PBEsol predicts that Mo3WO12 (P1, #1) (+3% biaxial strain in the (001) plane) (remark: doubtful: two programs disagree under PBEsol) has an avg. in-plane stress (+ = tension) of -0.475 GPa.
r2SCAN predicts that Sr3Sc2O6 (I4/mmm, #139) (-2.4% biaxial strain in the (001) plane) has an avg. in-plane stress (+ = tension) of -6.235 GPa.
HSE06 gives CaBi (P63/mmc, #194) (+1.6% biaxial strain in the (0001) plane) an avg. in-plane stress (+ = tension) of 1.345 GPa.
PET-OMat-S (machine-learned potential) predicts that Sn4SSeTe2 (R3m, #160) (+3.6% biaxial strain in the (11-20) plane) has an avg. in-plane stress (+ = tension) of 1.564 GPa.
r2SCAN gives Cu2SiO4 (I-42d, #122) (+1.6% biaxial strain in the (001) plane) (remark: doubtful: two programs disagree under PBEsol) an avg. in-plane stress (+ = tension) of 0.347 GPa.
r2SCAN predicts that Ba3Lu4O9 (R3) (+2.4% biaxial strain in the (10-10) plane, other dimensions held) has an avg. in-plane stress (+ = tension) of 6.078 GPa.
BEEF-vdW predicts that Sr2Li2HfSe5 (C2/m, #12) (-0.5% biaxial strain in the (001) plane) has an avg. in-plane stress (+ = tension) of -0.452 GPa.
r²SCAN+SOC gives Sn3Si4C3 (R3m, #160) (+2% biaxial strain in the (0001) plane) an avg. in-plane stress (+ = tension) of 3.554 GPa.
r2SCAN predicts that V2MoO8 (Cmm2, #35) (-2% biaxial strain in the (001) plane) (remark: doubtful: two programs disagree under PBEsol) has an avg. in-plane stress (+ = tension) of -5.806 GPa.
HSEsol gives AgCu8 (I4/mmm, #139) (+1.6% biaxial strain in the (001) plane) an avg. in-plane stress (+ = tension) of 1.167 GPa.
LDA gives Sn6STe5 (P-3m1, #164) (-4.5% biaxial strain in the (10-10) plane) an avg. in-plane stress (+ = tension) of -3.095 GPa.
PBEsol predicts that K3Ta2BiO9 (P-3m1) (+2.25% biaxial strain in the (0001) plane, other dimensions held) has an avg. in-plane stress (+ = tension) of 7.925 GPa.
mBEEF gives CdZnSeTe (P3m1, #156) (-1.5% biaxial strain in the (0001) plane) an avg. in-plane stress (+ = tension) of -1.109 GPa.
vdW-DF-C09 gives WO3 (P-421m) (-2.25% biaxial strain in the (100) plane) an avg. in-plane stress (+ = tension) of -1.835 GPa.
PBEsol gives InGa5Bi6 (P3m1) (-3% biaxial strain in the (0001) plane) an avg. in-plane stress (+ = tension) of -2.555 GPa.